{"compound": "CrFe₉Mn₆Ti₆Zr₂", "space_group": "R3̄m, rhombohedral", "system": "(101̄0) surface", "method": "DFT-r2SCAN", "surface energy [J m⁻²]": 2.36}